Computed values

crystal	system	functional	remark	result
GaAs (110) surface, otherwise clean	reaction CH3* + H* → CH4(g) (recombinative desorption) at two top atoms that surface each other across a trough (Ga-CH3 and As-H), 1.35 nm² cell	r²SCAN+rVV10	-	transition-state Bader charge of the reacting Ga atom 0.83 e; transition-state Bader charge of the reacting As atom -0.62 e; transition-state Bader charge of the reacting H atom 0.14 e; transition-state Bader charge of the reacting C atom -0.46 e
otherwise H-terminated GaN(0001) with one Al atom substituted at the nearest equivalent top-layer site not bonded to the reaction site	reaction NH3(g) + CH3* → NH2* + CH4(g) (exchange with a surface group; the molecule's H atom bonds to the surface group's C atom, and the rest of the molecule stays on the surface) at a surface Ga atom, H on three top atoms in four, a neighbouring Ga bears H, 1.05 nm² cell	r²SCAN+rVV10	-	transition-state Bader charge of the reacting Ga atom 1.64 e; transition-state Bader charge of the reacting C atom -0.42 e; transition-state Bader charge of the reacting N atom -1.26 e; transition-state Bader charge of the reacting H atom 0.33 e
GaN(0001)-2x2 (N adatoms, otherwise H-covered)	reaction C2H5* + H* → C2H6(g) (recombinative desorption) at an adatom and the nearest rest atom (N-C2H5 and Ga-H), 1.05 nm² cell	r²SCAN+rVV10	the reference surface relaxed to a lower form	transition-state Bader charge of the reacting Ga atom 1.43 e; transition-state Bader charge of the reacting N atom -1.11 e; transition-state Bader charge of the reacting H atom -0.28 e; transition-state Bader charge of the reacting C atom -0.06 e
amorphous InGaZnO₄ surface bearing 6.9 OH per square nanometre	etch step HF(g) → F (on 1 Ga) + H (on 1 O) (HF splitting its H-F bond, starting over Ga and O), 1.16 nm² cell	r²SCAN+rVV10	one patch of a glass that a learned potential made; the surface is metastable, as it has a lower form	transition-state Bader charge of the reacting Ga atom 1.98 e; transition-state Bader charge of the reacting O atom -1.31 e; transition-state Bader charge of the reacting F atom -0.77 e; transition-state Bader charge of the reacting H atom 0.69 e